Simulation summary

According to rev-vdW-DF2, the reaction RhCp(CO)2* → Rh(CO)2* + (Cp)* on Rh(111) precovered with 12.7 H per nm² (surface cell area 1.57 nm²) (remark: DFT didn't follow the whole path) has a breaking Rh-C bond distance at the TS of 2.33 Å, a ν_imag of the transition state (magnitude, slab frozen) of 154 cm^-1, a net adsorbate charge at the transition state from Bader analysis of 0.03 e and a zero-point energy contribution to the forward activation barrier of -0.07 eV.